Calculated properties

hydrogen interstitial (H_i) in a-In-Ga-Zn-O with In:Ga:Zn = 3:2:1, site-averaged by HISS (remark: a learned potential made the glass; not checked against measurements; some of its traps are shallow in r2SCAN, and may ionise in a larger cell) -> total energy of the O–H configuration with two electrons trapped nearby minus that of the hydride, both at charge -1 -0.29 eV
interstitial H in non-crystalline In-Ga oxide of metal ratio In:Ga = 2:1, site-averaged by DD-PBE0 (remark: a learned potential made the glass; not checked against measurements; some of its traps are shallow in r2SCAN, and may ionise in a larger cell) -> total energy of the O–H configuration with two electrons trapped nearby minus that of the hydride, both at charge -1 -0.17 eV
hydrogen interstitial (H_i) in a-In-Ga-Zn-O with In:Ga:Zn = 5:1:3, site-averaged by DD-PBE0 (remark: a learned potential made the glass; not checked against measurements; some of its traps are shallow in r2SCAN, and may ionise in a larger cell) -> total energy of the O–H configuration with two electrons trapped nearby minus that of the hydride, both at charge -1 -0.51 eV
interstitial H in amorphous In-Ga-Zn oxide (In:Ga:Zn = 1:3:6), mean over sites by HISS (remark: a learned potential made the glass; not checked against measurements; some of its traps are shallow in r2SCAN, and may ionise in a larger cell) -> total energy of the O–H configuration with two electrons trapped nearby minus that of the hydride, both at charge -1 -0.13 eV
interstitial H in non-crystalline In-Zn oxide of metal ratio In:Zn = 1:5, site-averaged by HISS (remark: a learned potential made the glass; not checked against measurements; some of its traps are shallow in r2SCAN, and may ionise in a larger cell) -> total energy of the O–H configuration with two electrons trapped nearby minus that of the hydride, both at charge -1 0.00 eV
interstitial H in amorphous InGaZnO4 of low density (5.24 g/cm³), mean over sites by HSE06 (remark: a learned potential made the glass; not checked against measurements; some of its traps are shallow in r2SCAN, and may ionise in a larger cell) -> total energy of the O–H configuration with two electrons trapped nearby minus that of the hydride, both at charge -1 -0.64 eV
interstitial H in amorphous In-Ga oxide (In:Ga = 1:2), mean over sites by HSE06 (remark: a learned potential made the glass; not checked against measurements; some of its traps are shallow in r2SCAN, and may ionise in a larger cell) -> total energy of the O–H configuration with two electrons trapped nearby minus that of the hydride, both at charge -1 -0.34 eV
interstitial H in non-crystalline In-Ga oxide of metal ratio In:Ga = 1:1, site-averaged by HSE06 (relaxed in HSE06) (remark: a learned potential made the glass; not checked against measurements; some of its traps are shallow in r2SCAN, and may ionise in a larger cell) -> total energy of the O–H configuration with two electrons trapped nearby minus that of the hydride, both at charge -1 -0.42 eV